Calculations on LaRhZnGe2 (No. 119) with AM05 yield a volume of 18.5 Å³/atom.
With SCAN+rVV10, we obtain for TlCdRhCl6 (No. 149) (biaxial ε_∥ = +0.5%, (10-10) plane) a volume of 27.6 Å³/atom.
With r2SCAN-L, we obtain for MoW2N3 (No. 155) a volume of 10.3 Å³/atom.
With r2SCAN+D3(BJ), we obtain for ordered WSe1.5Te0.5 (No. 187) a volume of 21.7 Å³/atom.
Calculations on In3Al2P4Bi (No. 160) with DFT (PBEsol) yield a volume of 25.5 Å³/atom.
With DFT (PBEsol), we obtain for BeAu2SiSe4 (I-42m) a volume of 21.7 Å³/atom.
With DFT (PBEsol), we obtain for ordered Ba0.5Ca0.5LiZn (No. 164) a volume of 26.1 Å³/atom.
Calculations on full-Heusler TaFe2Al (No. 225) (external pressure of 4 GPa) with DFT (PBEsol) yield a volume of 12.3 Å³/atom.